DFT results

LDA run on Cd₂ZnCl₆, ultrathin sheet, isotropic in-plane strain of +1.2% finished: lowest optical phonon at the zone centre (negative if imaginary) = 42.68 cm⁻¹
HSE03 run on ZrSn₃Se₅Te₃ (P3m1) finished: theoretical band gap = 0.00 eV
RPBE run on BiSbSeTe₂, ultrathin sheet, isotropic in-plane strain of +4% (remark: doubtful) finished: ionization energy = 5.39 eV
GGA-PBE run on ordered SnGe₀.₅Si₁.₅N₄ (C2), (001) in-plane biaxial strain of -1.6% finished: longest distance from N to its first shell of neighbours = 2.029 Å, strain normal to the (001) plane = 1.012 %
MACE-MPA-0 (machine-learned potential) run on Ba₃SnTi₂O₉ (P4/mmm) finished: lowest optical phonon at the zone centre (negative if imaginary) = -259.4 cm⁻¹
PET-OMAD-S (machine-learned potential) run on Zr₄Al₂CN (P3̄m1) finished: shear modulus (Hill average) = 82.86 GPa, Young's modulus (Hill average) = 203.3 GPa, elastic constant C11 = 230.3 GPa, elastic constant C12 = 71.55 GPa, elastic constant C13 = 71.94 GPa, elastic constant C33 = 224.2 GPa
GGA-PBEsol run on B1 MgSe finished: Poisson's ratio (Hill average) = 0.222, longitudinal speed of sound in a polycrystal = 5.422 km/s, transverse speed of sound in a polycrystal = 3.241 km/s, elastic Debye temperature = 391.9 K
LDA run on ordered Zr₀.₅Ti₀.₅S₂ (P4̄m2), at p = 4 GPa finished: change in volume = -3.437 %
WC run on FePtPdNi (Pmmm), +2% uniaxial strain along [010] finished: density of states within about 0.2 eV of the Fermi level = 0.871 states/eV per atom, mean Fermi velocity = 3.107 10⁵ m/s, spin polarisation near the Fermi level = -53.29 %, largest spin moment on one atom = 3.158 μB
GFN1-xTB (tight binding) run on β-Si₃N₄, -1.6% axial strain in the [0001] direction finished: theoretical band gap = 4.69 eV; vs observed: unstrained Si3N4 (amorphous): band gap = 5.0 eV (approximate value)
GGA-PBE run on ordered PbZr₀.₆Hf₀.₄O₃ (R3m) (remark: doubtful) finished: hole mass (harmonic mean over directions) = 0.944 m_e
PET-OMat-S+D3(BJ) (machine-learned potential) run on GeSn₂N₄ (Pm) finished: lowest optical phonon at the zone centre (negative if imaginary) = -157.3 cm⁻¹
GGA-PBE run on Co3Ni5B4 (Amm2), at 4 GPa finished: longest distance from Ni to its first shell of neighbours = 2.696 Å, change in volume = -1.498 %
HSEsol run on ordered CsCuCl₁.₅I₁.₅ (Cm) finished: net moment = 0.20 μB/atom
LDA run on ordered Cd₀.₅Zn₀.₅Cl₂ (P2/m) finished: theoretical smallest direct gap = 3.358 eV
RPBE run on Li₄CuCoO₄ (P2/m), (001) in-plane biaxial strain of -1% finished: net moment = 0.03 μB/atom